Al2GaTi9 (P4/mmm) by DFT-r2SCAN -> EFG tensor eigenvalue V_zz for Ga 0.11 ×10²¹ V/m², η of the EFG at Ga 0.00, absolute value of the nuclear quadrupole coupling constant of gallium 0.445 MHz, frequency of the uppermost Ga NQR line 0.222 MHz, EFG tensor eigenvalue V_zz for Al -0.14 ×10²¹ V/m², η of the EFG at Al 0.00